Within GLLB-SC, vacancy-ordered double perovskite Cs2TeCl6 (space group Fm-3m) (-1% biaxial strain in the (001) plane) is found to have an electron effective mass of 0.79 m0.